NiTe2 (Pa-3): theory against experiment

Lattice constant a: experiment: 6.374 Å (pyrite, synthesized under high pressure) | calculated: DFT-r2SCAN 6.39 Å; DFT-PBEsol 6.31 Å; PBE+D3(BJ) 6.324 Å